PtSnS2Se2 [C2/m], two-dimensional (2D) nanosheet, 1L by HSE06@PBE → ionization potential 5.95 eV
MoWS4 [R3m], neutral sulfur vacancy (site 3 of 4), 24-site supercell, all Δμ = 0 relative to the elemental phases by PET-MAD-S 1.6+D3(BJ) (machine-learned potential) → defect formation energy 3.73 eV